Calculated properties

r2SCAN gives Ge at a Σ = 7 (321)[-111] symmetric tilt boundary in BCC Mo (substituting for Mo 2.0 Å from the boundary plane, one solute atom per 0.93 nm²) (remark: this method missed its lab check) a ΔE_seg (bulk Mo substitutional reference, negative = exothermic segregation) of -0.33 eV.